a-InGaZnO4 (low density, 5.53 g/cc), O atom (bonded to 1 In, 1 Ga and 2 Zn; 2.64 Å from the defect) at an O vacancy holding one H (charge +1; as H on metal; the missing O was bonded to 1 Ga and 3 Zn; nearest metals Ga at 1.9 Å, Zn at 2.1 Å, Zn at 2.7 Å, Zn at 3.3 Å and Zn at 3.4 Å)
functional: r2SCAN
remark: such values missed their lab check; a learned potential made the glass
oxygen-17 quadrupolar coupling C_Q: 1.70 MHz
η_Q: 0.56